Simulation summary

DFT (PBEsol) predicts that Mn substituting for W (next to 3 Mo, 4 Ta and 7 W) in Ta2W4Mo (R-3m) (1 in 16) has a substitutional energy of 0.40 eV.
Experimentally, ZrO2 (phase not stated) has an electron affinity of 2.4 eV. DFT (PBEsol) predicts that the (110) surface of ZrO2 (Pca21) (7.3 Å film) has a conduction band minimum below the vacuum level of 2.24 eV.
r2SCAN meta-GGA predicts that a (100) slab of potassium cadmium fluoride (KCd₂F₅) (Immm, #71) (7.0 Å thin film) has a calculated energy band gap of 4.08 eV.
r2SCAN+SOC predicts that an AuSbS₂(001) slab (P1̄, #2) (11.9 Å thin film) (remark: doubtful: it includes the strain energy of another functional's geometry) has a surface energy of 0.20 J/m².
r2SCAN-L gives a (110) slab of Ti-Au-Zn compound TiAu₂Zn₂ (Cmcm, #63) (8.2 Å thin film) an electron work function of 4.19 eV.
HISS gives the Ni-Au-In-Bi compound Ni₃AuInBi (P3m1, #156) a density of states N(E) averaged over approximately E_F ± 0.4 eV of 0.318 states/eV per atom.
SevenNet-0 (machine-learned potential) gives nickel palladium silicide (Ni₃PdSi₄) (I4mm, #107) a V/N of 12.3 Å³ per atom.
DFT-LDA predicts that a (101̄0) slab of Ca-Cu-Al compound CaCu₂Al (P6₃/mmc, #194) (3.6 Å thin film) (remark: doubtful: it includes the strain energy of another functional's geometry) has a surface energy of 1.79 J/m².